Simulation summary

| Compound | Symmetry | System | Theory | Adsorption energy of O by BEEF-vdW [eV] |
|---|---|---|---|---|
| CoNi2 intermetallic | #63 | (001) surface | BEEF-vdW, on RPBE's structures | 0.05 |